Simulation summary

At the vdW-DF3-opt1 level, hafnium replacing zirconium (Hf_Zr) in monoclinic C3N3Nb2Zr4 (space group C2/m) (on 1 of 12 sublattice sites) (remark: doubtful: it includes the strain energy of another functional's geometry) shows a substitution energy E_sub of -0.13 eV.
At the rev-vdW-DF2 level, chlorine replacing selenium (Cl_Se) (site 1 of 4) in triclinic Pt5Se8Te2 (space group P-1) (on 1 of 16 sublattice sites) (remark: doubtful: it includes the strain energy of another functional's geometry) shows a substitution energy E_sub of 0.21 eV.
According to mBEEF, chlorine replacing selenium (Cl_Se) in rhombohedral In2SeTe (space group R-3m) (on 1 of 7 sublattice sites) (remark: doubtful: it includes the strain energy of another functional's geometry) has a substitution energy E_sub of -0.51 eV.
According to OFR2, Ge substituting for Si (6-fold site) in Fe3Al2Si3 (space group P-1) (1 in 12) (remark: doubtful: it includes the strain energy of another functional's geometry) has a substitution energy E_sub of 0.55 eV.